Calculations on an O atom (bonded to 3 Ga at 1.84 to 2.22 Å) in amorphous Ga-Zn oxide (Ga:Zn = 2:1) (defect-free, quenched sample 3) with HSE06 on r2SCAN geometries (remark: such values missed their lab check; a learned potential made the glass) yield a ¹⁷O C_Q of 5.90 MHz.